First-principles data

P₂TaNbO₈ (Immm, no. 71) by DFT (PBE) → energy of formation -1.99 eV/atom
Ni2O3 (R-3c) by r2SCAN meta-GGA (remark: doubtful: it includes the strain energy of another functional's geometry) → energy of formation -1.06 eV/atom; vs observed: Ni2O3 (phase not stated): formation enthalpy = -490 kJ/mol (298 K)
Bi₂InSbS₂Te₄ (Pm, no. 6) by SevenNet-0+D3(BJ) (machine-learned potential) → energy of formation -0.34 eV/atom
MoB₄ (Immm, no. 71) by PET-OMAD-S (machine-learned potential) → energy of formation -0.20 eV/atom
In₂Al₂As₃Sb (Amm2, no. 38) by MACE-MPA-0 (machine-learned potential) → energy of formation -0.28 eV/atom
Pd₃P₂S₈ (P-3m1, no. 164) by PBE+D3(BJ) → energy of formation -0.37 eV/atom
BiSb3Se2Te4 (Cm), sheet, 1 layer by DFT-LDA (remark: doubtful: it includes the strain energy of another functional's geometry) → energy of formation -0.14 eV/atom
Si₄Ge₃C (P3m1, no. 156) by DFT (PBE) → energy of formation 0.29 eV/atom
ZrNb₃N₄ (Pm-3m, no. 221) by DFT (PBE) → energy of formation -1.18 eV/atom
1T-VTe2 (P-3m1) by rev-vdW-DF2 → energy of formation -0.30 eV/atom
Ru₂RhPt (Pmm2, no. 25) by PET-MAD-S 1.6 (machine-learned potential) → energy of formation 0.07 eV/atom
Na₄Ag₄Se₂TeS (I4mm, no. 107) by DFT-LDA → energy of formation -0.58 eV/atom